Simulation summary

| formula | space group | system | functional | result |
|---|---|---|---|---|
| OS₈W₃ | Cmmm | - | GFN1-xTB (tight binding) | volume per atom 26.7 Å3/atom |
| ordered Cd₀.₂₅Hg₀.₃₇₅Zn₀.₃₇₅Se | P3m1 | - | PET-MAD-S 1.6 (machine-learned potential) | bulk modulus K 51 GPa |
| CrNi₂Pd | P4/mmm | - | r²SCAN+rVV10 | volume per atom 12.2 Å3/atom |
| AlNiPtZn | I-4m2 | - | r2SCAN | intrinsic resistivity at 300 K 5.2 uOhm cm |
| LaCuSb | P63mc | on the lattice of LaPtSb | N12 | calculated E_gap 0.00 eV |
| Bi₂S₅Sn₂ | Cm | - | SevenNet-l3i5 (machine-learned potential) | volume per atom 27.8 Å3/atom |
| ordered IrPTe₀.₂₅Se₀.₇₅ | R3 | lattice parameters set to Ir₄As₄TeSe₃ values | HSE06 | calculated smallest direct gap 2.325 eV |
| AlCuO₆Sn₂ | R3 | - | LDA | formation energy -1.86 eV per atom |